Simulation summary

| crystal | case | method | remark | result |
|---|---|---|---|---|
| an O vacancy in amorphous InGaZnO4 | 168-atom sample no. 6 | DD-PBE0 | a learned potential made the glass; not checked against measurements | long-range migration barrier from the deepest site (charge +2) 1.43 eV |
| oxygen vacancy in amorphous mixed Ga–Zn oxide, metal ratio Ga:Zn = 1:2 | N = 156 atoms, sample 1 | DD-PBE0 | a learned potential made the glass; not checked against measurements | long-range migration barrier from the deepest site (charge +2) 1.58 eV |
| H_i in a-In-Ga-Zn-O (In:Ga:Zn = 2:1:1) | N = 171 atoms, sample 6 | r²SCAN | a learned potential made the glass; the activation energy is too high, to judge by measurements | long-range migration barrier from the deepest site (charge +1) 1.23 eV |
| interstitial H in amorphous Ga-Zn oxide (Ga:Zn = 5:1) | 174-atom sample no. 1 | HSE06 | a learned potential made the glass; the activation energy is too high, to judge by measurements | long-range migration barrier from the deepest site (charge +1) 1.41 eV |